Within PET-OMATPES (a learned potential that was trained on r²SCAN), at its own relaxed structure and not DFT's, Fe2P-type Pt2Ge in P-62m is found to have a volume of 15.5 Å3/atom.